{"compound": "SnTaF7", "space_group": "P21/m", "system": "p-type conduction", "method": "r2SCAN with spin–orbit coupling", "Seebeck coefficient S at T = 300 K and doping concentration 1e+18 cm⁻³ [uV/K]": 760, "Seebeck coefficient S at T = 300 K and doping concentration 1e+19 cm⁻³ [uV/K]": 562, "Seebeck coefficient S at T = 300 K and doping concentration 1e+20 cm⁻³ [uV/K]": 363, "Seebeck coefficient S at T = 300 K and doping concentration 1e+21 cm⁻³ [uV/K]": 164}
{"compound": "LaScGeO5", "space_group": "C2/c", "system": "p-type conduction", "method": "HSE06 with spin–orbit coupling", "Seebeck coefficient S at T = 300 K and doping concentration 1e+18 cm⁻³ [uV/K]": 651, "Seebeck coefficient S at T = 300 K and doping concentration 1e+19 cm⁻³ [uV/K]": 455, "Seebeck coefficient S at T = 300 K and doping concentration 1e+20 cm⁻³ [uV/K]": 273, "Seebeck coefficient S at T = 300 K and doping concentration 1e+21 cm⁻³ [uV/K]": 154}
{"compound": "Rh2WO6", "space_group": "P42/mnm", "system": "p-type conduction", "method": "r2SCAN with spin–orbit coupling", "remark": "The undoped crystal's own electrons and holes change the coefficient by 10 μV/K or more up to 10²⁰ per cm³ at 300 K, up to 10²¹ at 600 K and up to 10²¹ at 900 K, and the second set's often at heavier doping and lower temperature too. Those values, of which some even have their sign reversed, hang on the gap, and on giving electrons and holes the same relaxation time. r2SCAN usually makes a gap too narrow. HSE06 gives these bands a gap of 1.21 eV", "Seebeck coefficient S at T = 300 K and doping concentration 1e+18 cm⁻³ [uV/K]": -21, "Seebeck coefficient S at T = 300 K and doping concentration 1e+19 cm⁻³ [uV/K]": 3, "Seebeck coefficient S at T = 300 K and doping concentration 1e+20 cm⁻³ [uV/K]": 190, "Seebeck coefficient S at T = 300 K and doping concentration 1e+21 cm⁻³ [uV/K]": 148}
{"compound": "KPt2S3", "space_group": "R-3m", "system": "electron transport", "method": "r2SCAN with spin–orbit coupling", "Seebeck coefficient S at T = 300 K and doping concentration 1e+18 cm⁻³ [uV/K]": -527, "Seebeck coefficient S at T = 300 K and doping concentration 1e+19 cm⁻³ [uV/K]": -331, "Seebeck coefficient S at T = 300 K and doping concentration 1e+20 cm⁻³ [uV/K]": -151, "Seebeck coefficient S at T = 300 K and doping concentration 1e+21 cm⁻³ [uV/K]": -42}
{"compound": "Sr4BiNTe", "space_group": "I4mm", "system": "electron transport", "method": "HSE06 with spin–orbit coupling", "Seebeck coefficient S at T = 300 K and doping concentration 1e+18 cm⁻³ [uV/K]": -360, "Seebeck coefficient S at T = 300 K and doping concentration 1e+19 cm⁻³ [uV/K]": -175, "Seebeck coefficient S at T = 300 K and doping concentration 1e+20 cm⁻³ [uV/K]": -53}
{"compound": "LaAg2BiS4", "space_group": "P2/m", "system": "electron transport", "method": "HSE06 with spin–orbit coupling", "Seebeck coefficient S at T = 300 K and doping concentration 1e+18 cm⁻³ [uV/K]": -454, "Seebeck coefficient S at T = 300 K and doping concentration 1e+19 cm⁻³ [uV/K]": -261, "Seebeck coefficient S at T = 300 K and doping concentration 1e+20 cm⁻³ [uV/K]": -110, "Seebeck coefficient S at T = 300 K and doping concentration 1e+21 cm⁻³ [uV/K]": -21}
{"compound": "monoclinic Ag2CO3", "system": "p-type conduction", "method": "HSE06 with spin–orbit coupling", "Seebeck coefficient S at T = 300 K and doping concentration 1e+18 cm⁻³ [uV/K]": 621, "Seebeck coefficient S at T = 300 K and doping concentration 1e+19 cm⁻³ [uV/K]": 424, "Seebeck coefficient S at T = 300 K and doping concentration 1e+20 cm⁻³ [uV/K]": 234, "Seebeck coefficient S at T = 300 K and doping concentration 1e+21 cm⁻³ [uV/K]": 79}
{"compound": "YBiO3", "space_group": "R3c", "system": "p-type conduction", "method": "r2SCAN with spin–orbit coupling", "Seebeck coefficient S at T = 300 K and doping concentration 1e+18 cm⁻³ [uV/K]": 719, "Seebeck coefficient S at T = 300 K and doping concentration 1e+19 cm⁻³ [uV/K]": 520, "Seebeck coefficient S at T = 300 K and doping concentration 1e+20 cm⁻³ [uV/K]": 324, "Seebeck coefficient S at T = 300 K and doping concentration 1e+21 cm⁻³ [uV/K]": 148}